At the r²SCAN level, LiBe₃O₂F₃ (I4̄m2, no. 119) shows a V/N of 8.1 Å^3/atom.

According to r2SCAN+U, Tl2MnPdF6 (Fm-3m) has a V/N of 15.5 Å^3/atom.

At the r²SCAN level, Lu₂Fe₂Ga₁₁ (P4/mmm, no. 123) shows a max. atomic moment of 2.32 Bohr magnetons, a saturation magnetization of 0.00 T, an absolute value of the spin polarization at EF of 0.0 % and a magnetic energy difference ΔE = E_other − EFM (lowest-energy other order) of -65 meV per magnetic atom.

At the r²SCAN level, Ni₂CuB (Cmcm, no. 63) shows a calculated density of 8.45 g/cm3, an energy above the lowest-energy combination of other phases of 85 meV per atom, a crystal binding energy relative to isolated atoms of 4.98 eV atom⁻¹ and an electronic density of states at the Fermi level N(EF) of 0.48 per eV per atom.